Simulation summary

SevenNet-l3i5 (machine-learned potential) gives RhNaCl$_6$ [R-3, no. 148] a K$_0$ of 10 GPa.